At the PBEsol level, RuRh3 in P63/mmc shows a density of states within about 0.2 eV of the Fermi energy of 1.369 states/eV per atom.

At the HISS level, a neutral Ga-on-P antisite in FrGaP in Immm (30-atom cell) shows a density of states within about 0.4 eV of the Fermi energy of 0.118 states/eV per atom.